According to r2SCAN+rVV10, the hafnium dichloride (0001) surface in R-3m, No. 166 has a semilocal ionisation energy of 3.81 eV and a semilocal electron affinity of 2.84 eV.
According to r2SCAN+rVV10, the magnesium sulfite (0001) surface in R-3, No. 148 has a semilocal ionisation energy of 6.43 eV and a semilocal electron affinity of 1.41 eV.
According to r2SCAN+rVV10, the CuGaSiTe4 (110) surface in I-4, No. 82 (against: TiO2) has a semilocal ionisation energy of 5.31 eV and a semilocal electron affinity of 4.22 eV.
According to r2SCAN+rVV10, the PbSnI4 (010) surface in C2/m, No. 12 (atoms: as cut) has a semilocal ionisation energy of 5.71 eV and a semilocal electron affinity of 3.49 eV.